Task: estimate the MACE-MPA-0 (machine-learned potential) result for a neutral Pt monovacancy (VPt) (site 4 of 5) in Zn3AgPt12 (space group P4/mmm) (32 atoms per supercell, pure elements as reference).
Answer: energy of formation 0.97 eV

Q: What does PBEsol give for Cd2Pb8TeS3Se6 (space group Pm)?
A: The mean atomic volume is 26.7 Å³ per atom.

Q: What does HSEsol give for Sc5Sb4S (space group I4/mmm)?
A: The calculated energy gap is 0.00 eV.

Task: estimate the r2SCAN result for an As-on-Hg substitution (AsHg) in mercuric oxide (space group P3221) (1 out of 12) (remark: doubtful: it includes the strain energy of another functional's geometry).
Answer: substitutional energy -0.57 eV